Computed values

Compound  Symmetry  System  Theory  Remark  Result
Nb2CAs MAX phase  -  +2.4% equibiaxial strain in (0001), other strain components zero  PET-OMat-S (machine-learned potential)  -  energy relative to the unstrained structure 21.74 meV/atom; mean in-plane stress (negative in compression) 9.440 GPa
alpha-La2S3  -  (001)-plane biaxial strain: +1%  PET-OMat-S (machine-learned potential)  -  energy relative to the unstrained structure 1.791 meV/atom; mean in-plane stress (negative in compression) 1.128 GPa
t-Te  -  +1.5% equibiaxial strain in (11-20), other strain components zero  PBE+D3(BJ)  -  energy relative to the unstrained structure 4.538 meV/atom; mean in-plane stress (negative in compression) 1.437 GPa
MoSSe  P-6m2, no. 187  (0001)-plane biaxial strain: +1.6%  GFN1-xTB (tight binding)  doubtful: it relaxed to a cell whose proportions differ from the given one's by over 8%  energy relative to the unstrained structure 5.041 meV/atom; mean in-plane stress (negative in compression) 2.578 GPa
ordered Cd0.5Zn0.5S  P3m1, no. 156  (11-20)-plane biaxial strain: -3%  PBEsol  -  energy relative to the unstrained structure 13.05 meV/atom; mean in-plane stress (negative in compression) -2.908 GPa
α-Ge3N4  -  +3% equibiaxial strain in (11-20), other strain components zero  PBEsol  doubtful  energy relative to the unstrained structure 27.25 meV/atom
Li4CoF7  F-43m, no. 216  (001)-plane biaxial strain: +1.5%  PET-OMat-S (machine-learned potential)  -  energy relative to the unstrained structure 0.651 meV/atom; mean in-plane stress (negative in compression) 0.428 GPa
Ru2IrNi2Al5  P4mm, no. 99  (001)-plane biaxial strain: +1.5%  MACE-MPA-0 (machine-learned potential)  -  energy relative to the unstrained structure 6.186 meV/atom; mean in-plane stress (negative in compression) 4.989 GPa
alpha-quartz GeO2  P3221, no. 154  +1.5% uniaxial deformation along [1-100]  rigid-ion Morse (force field)  -  energy relative to the unstrained structure 0.512 meV/atom; longitudinal stress in uniaxial tension (+) or compression (−) 0.677 GPa
Cr2WMoN4  P3m1  +2.4% biaxial strain in the (0001) plane, other dimensions held  PET-OMAD-S (machine-learned potential)  -  energy relative to the unstrained structure 23.38 meV/atom; mean in-plane stress (negative in compression) 16.59 GPa
TiMoNb3Ru5  Pm, no. 6  +2% uniaxial deformation along [100]  MACE-MPA-0 (machine-learned potential)  -  energy relative to the unstrained structure 2.957 meV/atom; longitudinal stress in uniaxial tension (+) or compression (−) 2.836 GPa
stannite Cu2HgSnSe4  I-42m, no. 121  +1.5% uniaxial deformation along [001]  r²SCAN  -  energy relative to the unstrained structure 0.602 meV/atom; longitudinal stress in uniaxial tension (+) or compression (−) 0.557 GPa
ordered Hf0.5Zr0.5O2  Pc, no. 7  (001)-plane biaxial strain: -0.8%  PET-OMAD-S (machine-learned potential)  -  energy relative to the unstrained structure 1.794 meV/atom; mean in-plane stress (negative in compression) -3.176 GPa
ScIn3Al2N6  Cm, no. 8  +1.2% shear, axes [100] and [010]  PET-OMAD-S (machine-learned potential)  -  energy relative to the unstrained structure 0.338 meV/atom; shear component of the stress tensor 0.674 GPa
rhombohedral Al4C3  -  (0001)-plane biaxial strain: +1.5%  SCAN  -  energy relative to the unstrained structure 6.765 meV/atom; mean in-plane stress (negative in compression) 6.374 GPa
Mo4Re  C2/m  +1% biaxial strain in the (001) plane, other dimensions held  PET-OMat-S (machine-learned potential)  -  energy relative to the unstrained structure 5.632 meV/atom; mean in-plane stress (negative in compression) 5.624 GPa